r2SCAN+rVV10 gives a surface O atom (bonded to 2 Ti, and to Si of the adsorbate; 0.9 Å below the adsorbate-free surface's top heavy atom) beside intact adsorbed SiH2Cl2 on hydroxylated anatase TiO2(001), with 4.7 terminal OH per nm² (coverage 0.78 per nm²) (remark: the real surface's full reconstruction is left out; partly dissociated, with a bond stretched by over 18%) a length of the shortest oxygen–titanium bond of 1.99 Å, a longest O–Ti bond length of 2.11 Å and an O(surface)-Si(adsorbate) bond distance of 1.65 Å.